When WMo2 [P4/mmm] (using the TaMo2 cell parameters) is calculated with r2SCAN meta-GGA, the average nearest-neighbor distance is 2.766 Å and the average W-site bond length (8 nearest neighbors) is 2.767 Å.